crystal & system & theory & remark & stable charge across the gap of Si [e] \\
\hline
a Si dangling bond (backed by three Si) with added NH2 near the interface of nitrided SiO2 on Si(001) & 1.4 Å into the Si from interface 1 & HISS & one site in one model; shallow levels aren't counted; a lower structure may be missing; its depth differs with its charge & 0.00 \\